Calculated properties

At the DFT-LDA level, tetragonal (P42/nmc) HfO2 with Al on 12.5% of the cation sites and compensating vacancies on 3.12% of the O sites, with the dopants filling adjacent cation planes in turn, normal to the polar phase's a axis (σ = 0, Hf28Al4O62 supercell) (remark: the same calculation in r2SCAN+rVV10 missed its lab check; the tetragonal cell is distorted, and is tetragonal only on average; the cell is held, and may deform if free) shows a mean static dielectric constant at fixed strain of 31.6, a lowest principal low-frequency permittivity at constant strain, electronic plus ionic of 23.6, an intermediate principal clamped static permittivity ε^S of 33.9 and an ε_max^S (static, largest principal value) of 37.4.
According to DFT-LDA, the P21/c monoclinic phase of ZrO2 with Mg dopants at 3.12% of cation sites and charge-neutralizing O vacancies at 1.56% of sites (coherent with the (111) plane of the polar phase at +1% biaxial strain, in its own most stable orientation, one SQS supercell (Zr31MgO63)) (remark: not checked against measurements; the monoclinic phase is strongly distorted) has a mean static dielectric constant at fixed strain of 21.1, an out-of-plane static dielectric constant (constant strain, long axis ~55° and twofold axis ~55° from the film normal, normal inside the obtuse angle) of 21.4, an orientationally averaged ε∞ of 5.41, a lowest principal low-frequency permittivity at constant strain, electronic plus ionic of 20.0, an intermediate principal clamped static permittivity ε^S of 21.2 and an ε_max^S (static, largest principal value) of 22.0.
According to DFT-LDA, a rutile cell of 8 TiO2 formula units with 2 Ti replaced with Ga and 1 O atom removed (IrO2-clamped (101) epitaxial film, most stable arrangement identified, space group P1, ideal rutile axis convention, fixed-strain monodomain values at 0 K) (remark: the same calculation in r2SCAN+rVV10 missed its lab check; for one orientation of the dopants; undoped rutile TiO2 comes out much too soft) has a ⟨εs⟩ of 80.8, a static relative permittivity along the film normal of 76.0, a static relative permittivity along the a axis of 107, a static dielectric tensor component εbb of 83.2 and an εc(0) of 51.8.
According to GGA-PBEsol, (Y, H) co-doped rutile TiO2 (1 Ti-site Y and 1 interstitial H in 16 f.u.) (configuration: lowest energy found, geometry: stress-free, space group: P1, axes: ideal rutile with a ≤ b, single domain, 0 K, fixed strain) (remark: the same calculation in r2SCAN+rVV10 missed its lab check; the rutile cell can't hold a distortion that may lower it; the cell is polar, so this may be a frozen ferroelectric's response; undoped rutile TiO2 comes out much too soft) has a ⟨εs⟩ of 249, a static relative permittivity along the a axis of 185, a static dielectric tensor component εbb of 244 and an εc(0) of 317.
According to r²SCAN, polar orthorhombic (Pca21) ZrO2 with Lu on 12.5% of the cation sites and Nb on 12.5% of the cation sites (stress-free, Zr24Lu4Nb4O64 SQS supercell, one configuration) has a mean static dielectric constant at fixed strain of 27.6, a long-axis (a) static dielectric constant, strain-clamped of 22.9, a clamped static relative permittivity along b of 30.0 and a static dielectric constant along the polar c axis at fixed strain of 29.8.
At the GGA-PBEsol level, Pca2₁ HfO2 with 12.5% Sm on cation sites, compensated by vacancies on 3.12% of O sites (stress-free, Hf28Sm4O62 SQS supercell, one configuration) shows a mean static dielectric constant at fixed strain of 23.7, a long-axis (a) static dielectric constant, strain-clamped of 20.8, a clamped static relative permittivity along b of 24.4 and a static dielectric constant along the polar c axis at fixed strain of 26.1.
At the DFT-LDA level, t-phase ZrO2 (P42/nmc) with 6.25% Al (cation-site basis) and 1.56% compensating O vacancies (O-site basis) (coherent with the (001) plane of the polar phase at 0% biaxial strain, in its own most stable orientation, one SQS supercell (Zr30Al2O63)) (remark: the same calculation in r2SCAN+rVV10 missed its lab check) shows a mean static dielectric constant at fixed strain of 37.6, a zero-frequency out-of-plane permittivity, strain-clamped, with in-plane fourfold axis of 45.7, a lowest principal low-frequency permittivity at constant strain, electronic plus ionic of 20.1, an intermediate principal clamped static permittivity ε^S of 45.8 and an ε_max^S (static, largest principal value) of 46.8.
According to GGA-PBEsol, tetragonal (P42/nmc) ZrO2 with La on 12.5% of the cation sites and compensating vacancies on 3.12% of the O sites (clamped to the polar phase's (001) plane at +2% biaxial strain, in its own lowest orientation, one quasi-random Zr28La4O62 cell) (remark: the same calculation in r2SCAN+rVV10 missed its lab check; the tetragonal cell is distorted, and is tetragonal only on average) has a mean static dielectric constant at fixed strain of 33.4, a zero-frequency out-of-plane permittivity, strain-clamped, with in-plane fourfold axis of 38.3, a lowest principal low-frequency permittivity at constant strain, electronic plus ionic of 25.1, an intermediate principal clamped static permittivity ε^S of 33.9 and an ε_max^S (static, largest principal value) of 41.2.
According to GGA-PBEsol, Pca2₁ Hf0.5Zr0.5O2 with 6.25% Y on cation sites, compensated by vacancies on 1.56% of O sites ((111) layer biaxially strained by -2%, one Hf15Zr15Y2O63 quasirandom cell, no configurational averaging) (remark: not checked against measurements) has a mean static dielectric constant at fixed strain of 23.3, an out-of-plane static relative permittivity of the film, strain-clamped of 24.1, an orientationally averaged ε∞ of 5.25, a long-axis (a) static dielectric constant, strain-clamped of 20.1, a clamped static relative permittivity along b of 24.5 and a static dielectric constant along the polar c axis at fixed strain of 25.3.
According to DFT-LDA, Pca21-phase Hf0.5Zr0.5O2 doped with 12.5% Al and 6.25% Ti (cation-site basis) and containing 3.12% compensating O vacancies (O-site basis) (stress-free, Hf13Zr13Al4Ti2O62 SQS supercell, one configuration) (remark: a more distorted form of the stress-free polar phase is lower) has a mean static dielectric constant at fixed strain of 24.8, a long-axis (a) static dielectric constant, strain-clamped of 20.5, a clamped static relative permittivity along b of 26.9 and a static dielectric constant along the polar c axis at fixed strain of 27.1.
According to DFT-LDA, rutile TiO2 with 1 Pb for Ti and 1 O vacancy in 8 formula units (lowest arrangement found, stress-free, space group Cm, the ideal rutile cell's axes a ≤ b, single domain at 0 K and fixed strain) (remark: the same calculation in r2SCAN+rVV10 missed its lab check; the rutile cell is partly reconstructed; the cell is polar, so this may be a frozen ferroelectric's response; undoped rutile TiO2 comes out much too soft) has a ⟨εs⟩ of 54.7, a static relative permittivity along the a axis of 51.6, a static dielectric tensor component εbb of 51.6 and an εc(0) of 60.8.
According to GGA-PBEsol, (In, Li) co-doped rutile TiO2 (2 Ti-site In and 2 interstitial Li in 8 f.u.) (configuration: lowest energy found, geometry: stress-free, space group: C2, axes: ideal rutile with a ≤ b, single domain, 0 K, fixed strain) (remark: the same calculation in r2SCAN+rVV10 missed its lab check; the cell is polar, so this may be a frozen ferroelectric's response; undoped rutile TiO2 comes out much too soft) has a ⟨εs⟩ of 61.9, a static relative permittivity along the a axis of 43.1, a static dielectric tensor component εbb of 45.7 and an εc(0) of 96.9.